Simulation summary

Q: What does r2SCAN+U give for trigonal MgNi2O3 (space group #164) (600 K)?
A: The cubic forces at classical thermal displacements percent of harmonic is 23, the four phonon percent of heat carrying phonons scattering is 11 and the tunnelling percent of conductivity is 5.

Task: estimate the r2SCAN result for orthorhombic WMoO6 (space group #38) (remark: signs depend on the cell's orientation).
Answer: piezoelectric strain coefficient (d15) -7.6 pC/N, piezoelectric strain coefficient (d24) -10.9 pC/N, piezoelectric strain coefficient (d31) 1.3 pC/N, piezoelectric strain coefficient (d32) -1.5 pC/N and piezoelectric strain coefficient (d33) -2.0 pC/N

Task: estimate the r2SCAN result for orthorhombic TlTaS3 (space group #62).
Answer: rms displacement at 298 K (S, a) 0.117 Å, rms displacement at 298 K (S, b) 0.097 Å and rms displacement at 298 K (S, c) 0.123 Å

Task: estimate the r2SCAN+U result for triclinic MnVO(PO4) (space group #2).
Answer: rms displacement at 298 K (P, a) 0.066 Å, rms displacement at 298 K (P, b) 0.064 Å, rms displacement at 298 K (P, c) 0.062 Å, rms displacement at 298 K (O, a) 0.082 Å, rms displacement at 298 K (O, b) 0.086 Å and rms displacement at 298 K (O, c) 0.080 Å

Task: estimate the r2SCAN result for orthorhombic HgB4O7 (space group #31) (remark: signs depend on the cell's orientation).
Answer: piezoelectric stress coefficient (e15) 0.71 C/m², piezoelectric stress coefficient (e24) 0.82 C/m², piezoelectric stress coefficient (e31) 1.28 C/m², piezoelectric stress coefficient (e32) 1.24 C/m² and piezoelectric stress coefficient (e33) 0.89 C/m²

Task: estimate the r2SCAN result for tetragonal ZrGeO4 (space group #141).
Answer: strongest infrared line 707 cm-1, strongest infrared line's intensity 2175 km/mol, total infrared intensity 5758 km/mol and highest polar longitudinal frequency 897 cm-1

Q: What does r2SCAN give for rhombohedral SrSi(BO3)2 (space group #148)?
A: The mean phonon frequency (Sr) is 132 cm-1, the mean phonon frequency (Si) is 494 cm-1, the mean phonon frequency (B) is 919 cm-1 and the mean phonon frequency (O) is 553 cm-1.

Q: What does r2SCAN give for orthorhombic Ga2SeS2 (space group #44)?
A: The highest phonon frequency is 380 cm-1, the highest longitudinal phonon frequency at gamma is 380 cm-1, the mean phonon frequency is 206 cm-1, the Debye temperature of the mean phonon frequency is 395 K, the widest phonon gap is 38 cm-1 and the zero point energy is 38.2 meV/atom.

Q: What does r2SCAN + SOC give for mobile electrons in orthorhombic BaPd (space group #63) (remark: The undoped crystal's own electrons and holes change the coefficient by 10 μV/K or more up to 10²⁰ per cm³ at 300 K, up to 10²⁰ at 600 K and up to 10²¹ at 900 K, and the second set's often at heavier doping and lower temperature too. Those values, of which some even have their sign reversed, hang on the overlap, and on giving electrons and holes the same relaxation time)?
A: The Seebeck coefficient at 900 K (doping 1e+18 per cm³) is 6 μV/K, the Seebeck coefficient at 900 K (doping 1e+19 per cm³) is 5 μV/K, the Seebeck coefficient at 900 K (doping 1e+20 per cm³) is -7 μV/K and the Seebeck coefficient at 900 K (doping 1e+21 per cm³) is -68 μV/K.

Q: What does r2SCAN give for trigonal Na2BaMg(PO4)2 (space group #147) (300 K)?
A: The median free path (heat carriers) is 4.2 nm, the median speed (heat carriers) is 2.6 km/s and the median lifetime (heat carriers) is 1.9 ps.

Task: estimate the r2SCAN result for rhombohedral AgHg3SbO6 (space group #167).
Answer: rms displacement along one axis at 298 K (Ag) 0.268 Å, rms displacement along one axis at 298 K (Hg) 0.114 Å, rms displacement along one axis at 298 K (Sb) 0.082 Å and rms displacement along one axis at 298 K (O) 0.119 Å

Task: estimate the HSE06 result for the Pt 4f7/2 level in cubic BaPtSi (space group #198).
Answer: binding energy from the Fermi level 70.83 eV